Computed values

[r2SCAN with HSE06 band edges] ScF3 in Pm-3m, Hf on Sc's site (remark: further charges may be stable): full width at half maximum of the emission band at 300 K for hole capture at charge 0 = 0.84 eV
[r2SCAN+rVV10] SrIn2Se4(010) in Fddd, a half-occupied layer of Sr termination above Se, In2Se2, Se and Sr, from the bulk band edges: VBM depth below vacuum = 4.67 eV
[r2SCAN with HSE06 band edges] AlN in Fm-3m, Ni_Al center, in the growth environment that most promotes this defect: defect formation energy with EF halfway between the VBM and CBM = 0.85 eV
[r2SCAN] Ti2Si(100) in I4/mcm, a half-occupied layer of Si termination above Ti: isotropic part of the surface stress tensor (positive for tension) = 2.1 N/m
[r2SCAN] half-Heusler HfRhSb(111), Sb termination above Rh, from the bulk band edges: VBM depth below vacuum = 4.90 eV
[r2SCAN] TaVO5 in P21/c: distance to the convex hull = 0.0 meV/atom, atomisation energy per atom = 6.67 eV atom⁻¹, D_calc = 4.53 g/cm³, formation energy per atom including spin-orbit coupling = -2.831 eV atom⁻¹
[HSE06] anatase TiO2 in I41/amd, interstitial H next to interstitial H: total magnetization for charge state q = +2 = 0 Bohr magnetons
[r2SCAN] PdSb2 in Pa-3, (100) surface, ending in Sb over Pd: surface relaxation Δz of the outer Sb atoms (relative to the slab center, outward positive) = -0.26 Å
[r2SCAN] diamond-cubic C in Fd-3m, diffusion of C-site O via C vacancies, q = -1, unpaired electrons: 3 (remark: The lowest form's or the saddle's largest moves, in the smaller cell and then in HSE06, add up to over 0.8 Å, so HSE06's value is less sure; If the spin changes on the way, to 1 unpaired electrons, the barrier in r2SCAN could be as low as 4.81 eV; If the spin changes on the way, to 1 unpaired electrons, the barrier in HSE06 could be as low as 5.16 eV): migration barrier for 3D diffusion = 5.07 eV, maximum saddle-point energy of jumps in which the solute moves = 5.07 eV
[r2SCAN] Nd5Ga3(110) in I4/mcm, 2 Nd termination above Nd2Ga2: vacuum work function = 3.20 eV
[PBE0] cubic Y2O3 in Ia-3, Al on Y's site next to Al on Y's site (remark: the host may rearrange around Al_Y–Al_Y(+2)): pairing energy (energy cost of separating the pair) for Al_Y^• + Al_Y^• ⇌ (Al_Y-Al_Y)^•• = 0.67 eV
[HSE06] ZnGeO3 ilmenite, Zn_Ge center: E(0/-1) - E_VBM = 1.23 eV, E_CBM - E(0/-1) = 3.19 eV, E(-1/-2) - E_VBM = 1.63 eV, E_CBM - E(-1/-2) = 2.79 eV
[HSE06] Ba2P2TeO9(001) in P-1, O termination above Ba, from the bulk band edges: electron affinity (EA) = 1.95 eV
[r2SCAN+rVV10 with HSE06 band edges] MgZnSn2As4 in I-4, V_As center: E(+1/0) - E_VBM = 0.30 eV, E_CBM - E(+1/0) = 0.67 eV, E(0/-1) - E_VBM = 0.56 eV, E_CBM - E(0/-1) = 0.41 eV
[r2SCAN] Zr5Ge2.25Ga0.75 in P63/mcm, randomly substituted solid solution: V/N = 20.0 Å^3/atom
[r2SCAN] CuMg2WO6 in P21/c, Cu/Mg site exchange, charge: 0: formation energy of a close antisite pair = 0.32 eV